First-principles data

According to DFT (LDA), the (101) surface of VPt in P4/mmm (19.8 Å film) has a calculated band-gap energy of 0.00 eV.
At the DFT-PBEsol level, a neutral Pb-on-Ru antisite in PbRu2O6 in P-31m (27-atom cell) (remark: doubtful) shows a total spin moment ms of the cell of 0.129 Bohr magnetons and a largest on-site spin moment of 0.698 Bohr magnetons.
At the r2SCAN+D3(BJ) level, a neutral In vacancy (VIn) (site 4 of 6) in In6AlP6As in No. 160 (supercell size: 42 atoms) (remark: doubtful: the moment doesn't fit the electron count, so bands are partly filled on this k-mesh) shows a total spin moment ms of the cell of 2.111 Bohr magnetons and a largest on-site spin moment of 0.474 Bohr magnetons.
According to DFT-HSE06, a ZrSb(010) slab in No. 63 (thickness t = 15.6 Å) has a calculated band-gap energy of 0.00 eV.
At the MEAM (force field) level, Ca3Mg4 in P63/m (remark: without LO-TO splitting) shows a top zone-centre optical mode of 213 cm^-1.
According to DFT-PBEsol, Hf substituting for Sc (12-fold site) in Sc5Pd2Au in I4/mcm (1 in 20) has an energy of substitution of 0.52 eV.
According to r2SCAN+SOC, a Ti5Rh4Pt(101) slab in No. 123 (thickness t = 5.7 Å) has a density of states within about 0.2 eV of the Fermi energy of 1.113 states/eV per atom.
At the BEEF-vdW level, Ag substituting for Au (next to 2 Ni and 6 Sn) in Ni2Au3CuSn6 in P-31m (1 in 9) shows a density of states within about 0.4 eV of the Fermi energy of 0.453 states/eV per atom.
According to r2SCAN+D3(BJ), ScPd2AgGa2 in No. 164 has a ΔHf of -0.64 eV per atom.
At the SOGGA level, a Ca2Mg3Au2Ga(010) slab in No. 8 (thickness t = 4.4 Å) (remark: doubtful) shows a density of states within about 0.2 eV of the Fermi energy of 0.757 states/eV per atom.
At the DFT-HSE06 level, a slab model of the (010) surface of PbO2 (~15 Å thick, outermost O replaced by S) shows a calculated band-gap energy of 0.00 eV.
At the vdW-DF3-opt2 level, P substituting for Sb (site 2 of 2) in Cs3RbAu2Sb2 in Pm (1 in 8) shows a calculated largest gap near EF of 0.914 eV and a calculated electronic gap between occupied and empty levels of 0.914 eV.
At the DFT-PBEsol level, a slab model of the (110) surface of Bi3SbS6 (around 8 Å in thickness, indices relative to the ordered structure's axes, outermost S exchanged for Se) shows an ionization potential of 5.17 eV.
At the HSEsol level, a neutral O vacancy (VO) (3-fold site) in MgRh2BiO6 in No. 146 (supercell size: 40 atoms) (remark: doubtful: the average over energy may be far from the value at the Fermi level itself, and can even change the other way) shows a density of states within about 0.4 eV of the Fermi energy of 0.207 states/eV per atom.
According to DFT-r2SCAN, a Sc3NiAl3Si2(10-10) slab in No. 189 (thickness t = 17.0 Å) has a work function φ of 3.42 eV.
According to DFT-HSE06, a BaIrRh2In4(10-10) slab in No. 166 (thickness t = 5.2 Å) (remark: doubtful: it includes the strain energy of another functional's geometry) has a surface energy σ of 0.99 J m⁻².
At the DFT-r2SCAN level, a CoNi4(110) slab in No. 87 (thickness t = 7.8 Å) shows a work function φ of 4.40 eV.
At the DFT-PBEsol level, HfTe3Se in No. 40 shows a density of states within about 0.4 eV of the Fermi energy of 0.276 states/eV per atom, a Voigt–Reuss–Hill shear modulus of 25.45 GPa, a polycrystalline Young's modulus (Hill) of 59.37 GPa, a highest Γ-point phonon frequency of the simulation cell of 184.6 cm^-1, a ΔH_mix relative to HfTe4 (P4/mcc) and HfSe4 (P4/mcc) of 3.764 meV per atom and a ν_VRH of 0.167.
According to DFT-PBEsol, WNbCr2C3 in No. 8 has an average volume per atom of 10.2 Å³/atom.
At the rSCAN level, Y substituting for V in zircon-type ScVO4 in I41/amd (1 in 6) (remark: doubtful: it includes the strain energy of another functional's geometry) shows an energy of substitution of 2.97 eV.
At the DFT-PBEsol level, HfZrAsP in No. 187 shows a density of states within about 0.2 eV of the Fermi energy of 0.244 states/eV per atom, a Voigt–Reuss–Hill shear modulus of 84.30 GPa, a polycrystalline Young's modulus (Hill) of 211.3 GPa, a stiffness matrix element C11 of 214.3 GPa, a stiffness matrix element C12 of 95.84 GPa and a stiffness matrix element C13 of 105.3 GPa.
At the r2SCAN+rVV10 level, HfMnIr2 in Fm-3m shows a calculated band-gap energy of 0.00 eV.
At the HISS level, HfPdIn in No. 189 shows a calculated band-gap energy of 0.00 eV.
At the DFT-r2SCAN level, a GaAs(100) slab in No. 136 (thickness t = 6.9 Å) shows an ionization potential of 5.30 eV. Measurements on GaAs (F-43m) find an ionisation energy of 5.29 eV ((100) face, c(4x4) reconstructed surface).